Computed values

| crystal | symmetry | case | functional | highest principal lattice thermal conductivity (LTC) at 600 K from an r2SCAN phonon BTE calculation [W/mK] | r2SCAN-BTE orientationally averaged lattice thermal conductivity at 600 K in the isotopically pure limit [W/mK] | 4ph scattering rate Γ_4ph normalised by the total rate for heat-carrying modes at 600 K (BTE with r2SCAN force constants) [%] | Λ50 at 600 K (phonon BTE, r2SCAN) [nm] | lattice thermal conductivity along the a axis at 600 K from the Boltzmann transport equation with r2SCAN [W/mK] | lattice contribution to the thermal conductivity along b at 600 K (Boltzmann transport, r2SCAN meta-GGA) [W/mK] |
|---|---|---|---|---|---|---|---|---|---|
| SrAl2O4 | P2_1 | temperature: 600 | r2SCAN | 2.01 | 1.89 | 15.0 | 12.9 | 2.01 | 1.73 |